Compound & System & Theory & Remark & Interatomic distance of the newly created Mn-N bond in the reaction product [Å] \\
\hline
α-cristobalite SiO2(101) with 4.9 single silanols per nm² & reaction O-Mn(C5H5)* + NH3 → O-Mn(NH2)* + CpH (co-reactant's ligand exchange; following O-H* + MnCp2 → O-Mn(C5H5)* + CpH; the grafted Mn is bonded to one O and one OH of the surface), 1.63 nm² cell & r²SCAN+rVV10 & the reference surface isn't in its lowest form & 1.97 \\